Simulation summary

tetragonal polymorph of Hf0.5Zr0.5O2 (P42/nmc) with cerium replacing 12.5% of the host cations, clamped to the polar phase's (111) plane at +2% biaxial strain, in its own lowest orientation, one quasi-random Hf14Zr14Ce4O64 cell by HSE06 on r2SCAN+rVV10 geometries (remark: the same calculation in r2SCAN+rVV10 missed its lab check; the tetragonal cell is distorted, and is tetragonal only on average) => film energy relative to the polar orthorhombic phase (Pca2_1) film 12.4 meV per formula unit
vacancy-compensated La-doped ZrO2 in the antipolar Pbca structure, 6.25% La on cation sites, 1.56% V_O on O sites, clamped to the polar phase's (111) plane at +2% biaxial strain, in its own lowest orientation, one quasi-random Zr30La2O63 cell by r²SCAN (remark: not checked against measurements) => film energy relative to the polar orthorhombic phase (Pca2_1) film -3.8 meV per formula unit
antipolar orthorhombic (Pbca) Hf0.5Zr0.5O2 with Y on 6.25% of the cation sites and Ta on 6.25% of the cation sites, clamped to the polar phase's (001) plane at +2% biaxial strain, in its own lowest orientation, one quasi-random Hf14Zr14Y2Ta2O64 cell by GGA-PBEsol (remark: not checked against measurements) => film energy relative to the polar orthorhombic phase (Pca2_1) film -18.6 meV per formula unit
HfO2 with the monoclinic P21/c structure, Y acceptors on 6.25% of the cation sublattice, O-site vacancies (1.56%) providing charge compensation, clamped to the polar phase's (001) plane at -1% biaxial strain, in its own lowest orientation, one quasi-random Hf30Y2O63 cell by HSE06 on r2SCAN+rVV10 geometries (remark: not checked against measurements) => film energy relative to the polar orthorhombic phase (Pca2_1) film -43.8 meV per formula unit
polar orthorhombic (Pca21) Hf0.5Zr0.5O2 with Be on 3.12% of the cation sites and compensating vacancies on 1.56% of the O sites, clamped to the polar phase's (001) plane at -2% biaxial strain, in its own lowest orientation, one quasi-random Zr16Hf15BeO63 cell by HSE06 on r2SCAN+rVV10 geometries (remark: not checked against measurements) => film energy relative to the polar orthorhombic phase (Pca2_1) film -28.8 meV per formula unit
Sr-doped tetragonal (P42/nmc) HfO2 with Sr on 6.25% of cation sites and compensating vacancies on 3.12% of O sites, clamped to the polar phase's (111) plane at +2% biaxial strain, in its own lowest orientation, one quasi-random Hf30Sr2O62 cell by HSE06 on r2SCAN+rVV10 geometries (remark: the same calculation in r2SCAN+rVV10 missed its lab check; the polar phase is strongly distorted; the tetragonal cell is distorted, and is tetragonal only on average) => film energy relative to the polar orthorhombic phase (Pca2_1) film -16.5 meV per formula unit
monoclinic (P21/c) Hf0.5Zr0.5O2 with Sr on 3.12% of the cation sites and compensating vacancies on 1.56% of the O sites, clamped to the polar phase's (001) plane at +1% biaxial strain, in its own lowest orientation, one quasi-random Zr16Hf15SrO63 cell by HSE06 on r2SCAN+rVV10 geometries (remark: not checked against measurements) => film energy relative to the polar orthorhombic phase (Pca2_1) film -46.2 meV per formula unit
Er-doped tetragonal (P42/nmc) HfO2 with Er on 6.25% of cation sites and compensating vacancies on 1.56% of O sites, clamped to the polar phase's (001) plane at 0% biaxial strain, in its own lowest orientation, one quasi-random Hf30Er2O63 cell by r2SCAN+rVV10 (remark: this method missed its lab check; the tetragonal cell is distorted, and is tetragonal only on average) => film energy relative to the polar orthorhombic phase (Pca2_1) film 48.3 meV per formula unit
polar orthorhombic (Pca21) HfO2 with Ba on 6.25% of the cation sites and compensating vacancies on 3.12% of the O sites, clamped to the polar phase's (001) plane at -2% biaxial strain, in its own lowest orientation, one quasi-random Hf30Ba2O62 cell by GGA-PBEsol (remark: not checked against measurements) => film energy relative to the polar orthorhombic phase (Pca2_1) film -21.7 meV per formula unit
vacancy-compensated Ba-doped Hf0.5Zr0.5O2 in the antipolar Pbca structure, 6.25% Ba on cation sites, 3.12% V_O on O sites, clamped to the polar phase's (111) plane at -2% biaxial strain, in its own lowest orientation, one quasi-random Hf15Zr15Ba2O62 cell by r²SCAN (remark: not checked against measurements) => film energy relative to the polar orthorhombic phase (Pca2_1) film -34.8 meV per formula unit
polar orthorhombic (Pca21) Hf0.5Zr0.5O2 with Gd on 12.5% of the cation sites and compensating vacancies on 3.12% of the O sites, clamped to the polar phase's (001) plane at +2% biaxial strain, in its own lowest orientation, one quasi-random Hf14Zr14Gd4O62 cell by GGA-PBEsol (remark: not checked against measurements) => film energy relative to the polar orthorhombic phase (Pca2_1) film -15.2 meV per formula unit
P42/nmc tetragonal ZrO2:N (3.12% of anion sites) with charge-compensating V_O (1.56% of O sites), clamped to the polar phase's (001) plane at -2% biaxial strain, in its own lowest orientation, Zr32O61N2 cell by GGA-PBEsol (remark: the same calculation in r2SCAN+rVV10 missed its lab check) => film energy relative to the polar orthorhombic phase (Pca2_1) film 1.0 meV per formula unit